{"compound": "ScWN3", "space_group": "C2/m", "method": "HSE06", "avg. NN distance at the Sc site (7 neighbors) [angstrom]": 2.301}
{"compound": "Sc4Te3S4", "space_group": "C2/m", "method": "HSE06", "avg. NN distance at the Sc site (7 neighbors) [angstrom]": 2.801}